Calculated properties

Crystal  Symmetry  Case  Method  Remark  Result
titanium carbosilicide  P63/mmc  hydrogen interstitial (H(i)), another low site, H next to 3 Ti and 3 Si and 1 C, 2.03 Å from the nearest ideal Si site  PBEsol on rescaled r²SCAN geometries  not checked against measurements  ΔE without ZPE vs. the lowest-energy r2SCAN site (H next to 2 Ti and 3 Si) 0.01 eV
Ni2Al3  P-3m1  bromine interstitial (Br(i)), another low site, Br next to 6 Al and 1 Ni, host Ni displaced off the lattice sites, 0.78 Å from the nearest ideal Ni site  r²SCAN+rVV10 on rescaled r²SCAN geometries  not checked against measurements; the lowest interstitial has a host atom off its site, which may take a high barrier to reach  site energy relative to the r2SCAN minimum, Br surrounded by 7 Al with displaced host Ni, ZPE-uncorrected 0.06 eV
gold dialuminide  Fm-3m  argon interstitial (Ar(i)), another low site, Ar takes a site of Al and pushes that atom out, Ar next to 4 Au and 7 Al, host Al displaced off the lattice sites, 0.39 Å from the nearest ideal Al site  r²SCAN+rVV10 on rescaled r²SCAN geometries  not checked against measurements  ΔE without ZPE vs. the lowest-energy r2SCAN site (Ar next to 8 Al and 6 Au) 0.13 eV
rhodium monosilicide  Pnma  iodine interstitial (I(i)), another low site, I takes a site of Si and pushes that atom out, I next to 6 Rh and 3 Si, host Si displaced off the lattice sites, 0.10 Å from the nearest ideal Si site  RPBE on rescaled r²SCAN geometries  not checked against measurements; the lowest interstitial has a host atom off its site, which may take a high barrier to reach; the small cell strains the interstitial, raising its energy  energy relative to the most stable r2SCAN site (I with 6 Rh and 4 Si neighbors, host Si displaced off the lattice sites) excluding zero-point energy 0.04 eV
tantalum heminitride  P-31m  helium interstitial (He(i)), another low site, He next to 4 Ta and 1 N, 1.72 Å from the nearest ideal Ta site  r²SCAN+rVV10 on rescaled r²SCAN geometries  not checked against measurements  ΔE without ZPE vs. the lowest-energy r2SCAN site (He next to 3 Ta and 3 N) 0.10 eV
IrSi  Pnma  interstitial Cl, another low site, Cl next to 2 Si and 3 Ir, host Si displaced off the lattice sites, 0.74 Å from the nearest ideal Si site  PBEsol on rescaled r²SCAN geometries  not checked against measurements; the small cell strains the interstitial, raising its energy  energy above the r2SCAN most stable configuration, Cl neighboured by 1 Si and 3 Ir with host Si shifted from its lattice positions, ZPE not included -0.11 eV
nickel monosilicide  Pnma  oxygen interstitial (O(i)), another low site, O next to 3 Si, host Ni displaced off the lattice sites, 1.17 Å from the nearest ideal Ni site  RPBE on rescaled r²SCAN geometries  not checked against measurements  ΔE without ZPE vs. the lowest-energy r2SCAN site (O next to 1 Si and 3 Ni) -0.08 eV
elemental tantalum  P42/mnm  helium interstitial (He(i)), another low site, He next to 4 Ta, 1.83 Å from the nearest ideal Ta site  r²SCAN+rVV10 on rescaled r²SCAN geometries  not checked against measurements  relative energy E_rel with respect to the site most favoured by r2SCAN (He with 4 neighbouring Ta, no zero-point correction) 0.01 eV
dititanium nitride  P42/mnm  chlorine interstitial (Cl(i)), another low site, Cl next to 6 Ti and 2 N, 1.77 Å from the nearest ideal Ti site  DFT (r2SCAN)  not checked against measurements; the lowest interstitial has a host atom off its site, which may take a high barrier to reach  site energy relative to the r2SCAN minimum, Cl surrounded by 6 Ti with displaced host N, ZPE-uncorrected 0.11 eV
molybdenum hemicarbide  Pbcn  sulfur interstitial (S(i)), another low site, S takes a site of C and pushes that atom out, S next to 6 Mo and 1 C, host C displaced off the lattice sites, 0.47 Å from the nearest ideal C site  RPBE on rescaled r²SCAN geometries  not checked against measurements; the lowest interstitial has a host atom off its site, which may take a high barrier to reach  site energy relative to the r2SCAN minimum, S surrounded by 6 Mo with displaced host C, ZPE-uncorrected 0.01 eV